DFT results

Q: What does GGA-PBEsol give for monoclinic AuK$_{2}$Rb$_{2}$ICl$_{2}$ (#10) (remark: doubtful)?
A: The hole eff. mass (directional harmonic avg.) is 1.545 m0.

Q: What does r2SCAN+D3(BJ) give for Ba3CdSn2O8 (Pm)?
A: The hole eff. mass (directional harmonic avg.) is 2.264 m0.

Task: estimate the GGA-PBEsol result for rhombohedral BiGaMg$_{2}$O$_{6}$ (#146).
Answer: hole eff. mass (directional harmonic avg.) 1.957 m0, modulus of rigidity (Hill average) 78.99 GPa, modulus of elasticity (Hill average) 202.3 GPa, C$_{11}$ 273.8 GPa and C$_{12}$ 112.3 GPa

Q: What does M11-L give for trigonal Zn$_{2}$HgTe$_{3}$ (#156)?
A: The hole eff. mass (directional harmonic avg.) is 0.336 m0.

Q: What does SOGGA give for triclinic ZnAgKSeS (#2)?
A: The hole eff. mass (directional harmonic avg.) is 0.510 m0.

Q: What does r²SCAN give for Mg2Zn3Se2Te3 (R3m)?
A: The hole eff. mass (directional harmonic avg.) is 0.313 m0.

Q: What does HSE give for Cs5AuSOSe (P4mm, tetragonal) (remark: doubtful)?
A: The hole eff. mass (directional harmonic avg.) is 2.183 m0.

Q: What does WC give for monoclinic YLaSe$_{4}$ (#12) (remark: doubtful)?
A: The hole eff. mass (directional harmonic avg.) is 0.846 m0.

Task: estimate the r2SCAN+D4 result for monoclinic ZnMg$_{4}$S$_{2}$TeSe$_{2}$ (#8).
Answer: hole eff. mass (directional harmonic avg.) 0.592 m0

Q: What does GGA-PBEsol give for rhombohedral Al$_{5}$As$_{4}$Sb (#160)?
A: The hole eff. mass (directional harmonic avg.) is 0.269 m0, the modulus of rigidity (Hill average) is 36.71 GPa, the modulus of elasticity (Hill average) is 93.18 GPa, the C$_{11}$ is 122.6 GPa and the C$_{12}$ is 42.21 GPa.

Task: estimate the DFT-LDA result for tetragonal LiRbS (#129).
Answer: hole eff. mass (directional harmonic avg.) 0.983 m0

Task: estimate the r2SCAN+D4 result for rhombohedral ZnBaS$_{2}$O$_{8}$ (#148) (remark: doubtful).
Answer: hole eff. mass (directional harmonic avg.) 2.994 m0

Q: What does r²SCAN give for orthorhombic HfLiNO (#59) (remark: doubtful)?
A: The hole eff. mass (directional harmonic avg.) is 0.429 m0.

Q: What does r²SCAN give for orthorhombic Zn$_{5}$S$_{2}$Te$_{3}$ (#44)?
A: The hole eff. mass (directional harmonic avg.) is 0.373 m0 and the maximum zone-centre vibrational frequency of the computational cell is 299.1 cm-1.

Q: What does TPSS give for trigonal PbH$_{2}$CdO$_{2}$Cl$_{2}$ (#156)?
A: The hole eff. mass (directional harmonic avg.) is 1.664 m0.

Q: What does GGA-PBEsol give for monoclinic Be$_{3}$CdS$_{2}$Te$_{2}$ (#6)?
A: The hole eff. mass (directional harmonic avg.) is 0.316 m0, the modulus of rigidity (Hill average) is 33.68 GPa, the modulus of elasticity (Hill average) is 86.17 GPa, the isotropic Poisson ratio (VRH) is 0.279 and the longitudinal sound speed in the polycrystalline material is 4.869 km/s.

Q: What does mTASK give for rhombohedral Al$_{4}$PAs$_{2}$Sb (#160)?
A: The hole eff. mass (directional harmonic avg.) is 0.298 m0.

Q: What does DFT-LDA give for tetragonal AgLi$_{3}$I$_{4}$ (#121)?
A: The hole eff. mass (directional harmonic avg.) is 0.732 m0.

Q: What does DFT-LDA give for Rb2AuCuSe2 (C2/m)?
A: The hole eff. mass (directional harmonic avg.) is 0.353 m0.

Task: estimate the r²SCAN result for monoclinic SnPbSr$_{2}$O$_{6}$ (#14).
Answer: hole eff. mass (directional harmonic avg.) 2.180 m0

Task: estimate the r2SCAN+SOC result for tetragonal LiY$_{5}$S$_{8}$ (#82).
Answer: hole eff. mass (directional harmonic avg.) 0.676 m0

Task: estimate the revTPSS result for rhombohedral MgGeS$_{3}$ (#148).
Answer: hole eff. mass (directional harmonic avg.) 0.663 m0

Task: estimate the vdW-DF-C09 result for tetragonal gallium vanadate (GaVO$_{4}$) (#82) (remark: doubtful).
Answer: hole eff. mass (directional harmonic avg.) 4.073 m0

Q: What does WC give for cubic AuSrBaP (#216)?
A: The hole eff. mass (directional harmonic avg.) is 0.254 m0.

Q: What does TASK give for monoclinic GaLiSTe (#9) (remark: doubtful)?
A: The hole eff. mass (directional harmonic avg.) is 0.865 m0.

Q: What does GGA-PBEsol give for triclinic BiHgRbBr$_{3}$Cl$_{3}$ (#1) (remark: doubtful: two programs disagree under PBEsol)?
A: The hole eff. mass (directional harmonic avg.) is 3.329 m0.

Q: What does r²SCAN give for Ga2AgAsTe2 (I-4m2) (remark: doubtful: the gap is so narrow that the bands may be inverted)?
A: The hole eff. mass (directional harmonic avg.) is 0.086 m0.

Task: estimate the r²SCAN result for K3NaSe4O10 (Pm) (remark: doubtful).
Answer: hole eff. mass (directional harmonic avg.) 5.516 m0

Q: What does rMS-RPBEl give for triclinic Zn$_{2}$MgSSeTe (#1) (remark: doubtful)?
A: The hole eff. mass (directional harmonic avg.) is 0.595 m0.

Task: estimate the DFT-LDA result for tetragonal SnAl$_{2}$ZnN$_{4}$ (#82).
Answer: hole eff. mass (directional harmonic avg.) 0.541 m0

Task: estimate the DFT-LDA result for monoclinic In$_{2}$MgGeN$_{4}$ (#6).
Answer: hole eff. mass (directional harmonic avg.) 0.244 m0

Task: estimate the r²SCAN result for monoclinic InFrS$_{2}$ (#15).
Answer: hole eff. mass (directional harmonic avg.) 1.468 m0